C7H4OBr2 (space group P21/m) by r2SCAN+rVV10 shifted to the HSE06 gap => n (λ = 589 nm, E at 35° to a) 1.63, refractive index nb at 589 nm 2.33, n (λ = 589 nm, E at 30° to c) 2.42
ordered Rb0.5K0.5LiSe (space group P4mm) by r2SCAN+rVV10 shifted to the HSE06 gap => refractive index at 589 nm (E ⊥ c) 2.06, refractive index n in the crystallographic c direction at λ = 589 nm 2.07
TlCuPaSe3 (space group Cmcm) by r2SCAN+rVV10 shifted to the HSE06 gap => real part of the refractive index for E ∥ a at 589 nm 2.92, refractive index nb at 589 nm 2.68, refractive index n in the crystallographic c direction at λ = 589 nm 2.90
strontium dichromate (space group P42/nmc) by r2SCAN shifted to the HSE06 gap => refractive index at 589 nm (E ⊥ c) 2.15, refractive index n in the crystallographic c direction at λ = 589 nm 2.11